{"compound": "MgBe2P2", "space_group": "P-3m1", "system": "interstitial Li atom (Li(i))", "method": "the study of a defect (r2SCAN, against HSE06's band edges)", "defect formation enthalpy at mid-gap E_F under the growth conditions most favourable to the defect [eV]": 0.90}